Computed values

Task: estimate the r²SCAN result for Liᵢ in La₁₆CuIr₇O₄₈ in No. 2.
Answer: calculated bandgap after insertion of a single Li atom 0.00 eV